DFT results

[DFT (PBEsol)] monoclinic Ba1 Ca1 Ni1 (space group P2_1/m): formation energy = -0.05 eV/atom